Computed values

PBEsol+D3 gives orthorhombic Mg₃ZnS₂O₂ [Cmmm] (remark: doubtful: it includes the strain energy of another functional's geometry) a mixing energy relative to Mg₃ZnO₄ and Mg₃ZnS₄ in the Cmmm structure of 330.7 meV atom⁻¹.